DFT results

At the GGA-PBEsol level, monoclinic W7Ta (space group P2/m) (-1.5% uniaxial deformation along [001]) shows an average DOS within approximately ±0.2 eV of the Fermi level of 0.400 states/eV per atom, a strain-induced change in total energy of 5.088 meV/atom and a uniaxial stress (+ tensile, − compressive) of -6.162 GPa.
According to r²SCAN, trigonal ordered Si0.5Ge0.25Sn0.25 (space group P3m1) has an average DOS within approximately ±0.2 eV of the Fermi level of 0.068 states/eV per atom.
According to GGA-PBE, rhombohedral Au3Co2 (space group R-3m) has an average DOS within approximately ±0.2 eV of the Fermi level of 1.104 states/eV per atom, a near-E_F spin polarization of -73.94 % and a maximum atom-resolved spin moment of 1.894 Bohr magnetons.
According to GGA-PBE, rhombohedral ordered Sn0.25Si0.25Ge0.5 (space group R3m) (under biaxial strain of -3% in the (0001) plane, other dimensions fixed) has an average DOS within approximately ±0.2 eV of the Fermi level of 0.085 states/eV per atom, a strain-induced change in total energy of 21.98 meV/atom and an average in-plane normal stress (+ tensile, − compressive) of -4.712 GPa.